α-cristobalite SiO2(101) with 4.9 single silanols per nm², reaction O-H* + Co(acac)3 → O-Co(acac)2* + Hacac (first ligand exchange), 1.63 nm² cell
functional: HSE06-D3(BJ)//r2SCAN+rVV10
remark: r2SCAN+rVV10 missed its lab check on barriers; the saddle may be that of another motion
overall barrier (largest rise from any state to a later one, desorption included): 1.58 eV

nitrogen diffusion from below toward the Ru(10-10) surface, surface coverage of 10.1 N atoms per nm², 7 per supercell, most weakly adsorbed atom going from its most favorable site no deeper than 2.15 Å to its most favorable surface site, the rest left on the surface
functional: r2SCAN+rVV10 on rescaled rev-vdW-DF2 geometries
remark: not checked against measurements; metastable, as a structure with another adatom moved lies lower; the saddle leads to a state with another adatom moved
overall barrier (without zero-point energy): 0.38 eV